{"compound": "Sc substituting for one Ru atom 2.3 Å beneath the stepped Ru(10-15) surface", "method": "rev-vdW-DF2", "height of Sc above the clean surface's top atoms [Å]": -2.27, "displacement of Sc from the lattice site [Å]": 0.03, "distance from Sc to the nearest Ru [Å]": 2.58, "Bader charge of Sc [e]": 1.35, "largest displacement of a host atom [Å]": 0.14}